First-principles data

Compound, Symmetry, Functional, D_calc [g/cm^3], Energy above the lowest-energy combination of other phases [meV atom⁻¹], Crystal binding energy relative to isolated atoms [eV per atom]
orthorhombic Ba₂CdSb₂, Cmc2₁, r²SCAN+rVV10, 5.55, -19, 3.35